First-principles data

Within HSE06, neutral Zr<sub>i</sub> in Zr<sub>4</sub>CO (Pnc2) (24-atom supercell) is found to have a density of states within about 0.4 eV of the Fermi energy of 0.449 states/eV per atom.
Within TM, the (11-20) surface plane of Pt<sub>2</sub>PdTe<sub>6</sub> (P-31m) (thickness t = 10.5 Å) (remark: doubtful: the cell, or its vacuum, may be too small for this result) is found to have a work function φ of 4.9 eV.
Within HSE06, the (110) surface plane of Mn<sub>4</sub>FePtNi<sub>4</sub> (P4/m) (thickness t = 9.4 Å) is found to have a work function φ of 3.8 eV.
Within r2SCAN+rVV10, a sheet of Ag<sub>2</sub>HfCl<sub>6</sub> (P-31m) (1 ML) is found to have a cleavage energy of 0.2 J/m^2.
Within BEEF-vdW, YScRhNi (F-43m) is found to have a density of states within about 0.4 eV of the Fermi energy of 0.640 states/eV per atom.
Within r2SCAN, the (001) surface plane of Li<sub>2</sub>TeS<sub>3</sub> (P2<sub>1</sub>/c) (thickness t = 3.8 Å) is found to have a CBM depth below vacuum of 3.8 eV.
Te<sub>Ir</sub> in Sr<sub>4</sub>IrO<sub>6</sub> (R-3c) (1-in-4 replacement) was studied in PBEsol, where its calculated largest E<sub>g</sub> near the Fermi energy equals 1.065 eV and its calculated highest occupied to lowest unoccupied eigenvalue gap equals 0.000 eV.
Within PBEsol, TiGa<sub>6</sub> (P6<sub>3</sub>/mmc) is found to have a density of states within about 0.4 eV of the Fermi energy of 0.400 states/eV per atom.
IrCo<sub>5</sub>Al<sub>6</sub> (Cmmm) was studied in PET-OMat-S (machine-learned potential) (remark: without LO-TO splitting), where its highest-frequency Γ mode without LO–TO splitting equals 411 cm-1.
Neutral V<sub>Ba</sub> in Ba<sub>2</sub>IrO<sub>6</sub> (Fm-3m) (vs. pure elements, 72 atoms/cell) was studied in BEEF-vdW (remark: doubtful: it includes the strain energy of another functional's geometry), where its ΔE<sub>f</sub> equals 8.3 eV.
The (010) surface plane of SnSi<sub>3</sub>C (Imm2) (thickness t = 5.6 Å) was studied in HSE06, where its work function φ equals 4.5 eV.
Within LDA, Hf<sub>Mo</sub> in Mo<sub>3</sub>Ir (Pm-3n) (16.7% Hf doping) is found to have a density of states within about 0.4 eV of the Fermi energy of 1.015 states/eV per atom.
Within PBEsol, neutral V<sub>Ru</sub> in ScZrRu<sub>2</sub> (Fm-3m) (vs. pure elements, 32 atoms/cell) is found to have a ΔE<sub>f</sub> of 1.9 eV.
Within HSE03, the (11-20) surface of Zr4SnC2Se (P-6m2) (6.8 Å film) is found to have a density of states within about 0.2 eV of the Fermi energy of 0.500 states/eV per atom.
Hf<sub>4</sub>AgAu<sub>3</sub>Cu<sub>16</sub> (P-43m) was studied in r2SCAN, where its crystallographic density D<sub>x</sub> equals 12.34 g/cm^3, its mean NN distance equals 2.569 Å, its lattice constant a equals 6.890 Å, its mean bond length at the Au site for 16-fold coordination equals 2.888 Å and its mean bond length at the Ag site for 16-fold coordination equals 2.888 Å.
Neutral Sc<sub>i</sub> in Sc<sub>3</sub>Ag<sub>3</sub>InSe<sub>8</sub> (R-3m) (30-atom supercell) was studied in LDA, where its density of states within about 0.4 eV of the Fermi energy equals 0.152 states/eV per atom.
Within r2SCAN, the (010) surface of PtNiGe2 (P21/m) (3.6 Å film) is found to have a mean NN distance of 2.418 Å, a height difference between the highest and lowest nuclei in the film of 2.699 Å and a shortest interatomic distance of 2.390 Å.
The (110) surface of CaYAuGe (F-43m) (5.0 Å film) was studied in PET-OMAD-S (machine-learned potential), where its surface formation energy equals 0.7 J/m^2.
Neutral V<sub>Ga</sub> (site 4 of 4) in In<sub>2</sub>Ga<sub>4</sub>P<sub>5</sub>Sb (Cm) (36-atom supercell) was studied in HSE06, where its calculated highest occupied to lowest unoccupied eigenvalue gap equals 0.000 eV.
Neutral Ta<sub>i</sub> in TaNb<sub>2</sub>WSe<sub>8</sub> (Pmm2) (24-atom supercell) was studied in HSE06+D3(BJ), where its density of states within about 0.4 eV of the Fermi energy equals 0.234 states/eV per atom.
Within r2SCAN, Ti2NbSb (P4/mmm) is found to have an average volume per atom of 18 A^3/atom.
Se<sub>Sb</sub> (next to 1 Al and 3 Ga) in Ga<sub>5</sub>Al<sub>3</sub>As<sub>6</sub>Sb<sub>2</sub> (Pm) (1-in-4 replacement) was studied in r2SCAN, where its lattice constant a equals 8.201 Å, its b-axis length equals 4.097 Å, its c-axis lattice parameter equals 12.20 Å, its ⟨d<sub>NN</sub>⟩ (dopant site, 4-fold coordination) equals 2.576 Å and its ΔV/V (per-atom volumes) equals -0.397 %.
Mn<sub>Ir</sub> in Ir<sub>2</sub>NiGa (Fm-3m) (1-in-16 replacement) was studied in MACE-MPA-0 (machine-learned potential), where its substitution energy E<sub>sub</sub> equals -0.3 eV.
RhPdCuIn (F-43m) was studied in HSE06, where its density of states within about 0.4 eV of the Fermi energy equals 0.185 states/eV per atom.